- ZnInGaSnN4 (space group Pm): r2SCAN ΔH_mix relative to ZnGa2SnN4 (Pmm2) and ZnIn2SnN4 (Pmm2) 6.296 meV/atom